Simulation summary

Q: What does r2SCAN give for layered antiperovskite Li7O2Br3 (I4/mmm)?
A: The position of the hole polaron level relative to the valence band edge is 2.05 eV and the hole self-trapping energy is 0.79 eV.

Q: What does r2SCAN give for CsSb2F7 (C2/c)?
A: The position of the hole polaron level relative to the valence band edge is 3.08 eV, the hole self-trapping energy is 1.27 eV and the activation energy for hole hopping is 0.52 eV.

Task: estimate the r2SCAN+rVV10 result for Cs2LiTbCl6 (Fm-3m).
Answer: position of the hole polaron level relative to the valence band edge 2.88 eV and hole self-trapping energy 0.79 eV

Q: What does r2SCAN give for Na3MoO4Cl (P4/nmm)?
A: The position of the hole polaron level relative to the valence band edge is 2.03 eV and the hole self-trapping energy is 0.86 eV.

Task: estimate the r2SCAN+rVV10 result for Sr4Ca2Se3Cl6 (C2/m).
Answer: position of the hole polaron level relative to the valence band edge 1.63 eV, hole self-trapping energy 0.47 eV and activation energy for hole hopping 0.12 eV

Q: What does r2SCAN give for zirconium diphosphate (Pnnm)?
A: The position of the hole polaron level relative to the valence band edge is 2.39 eV and the hole self-trapping energy is 0.89 eV.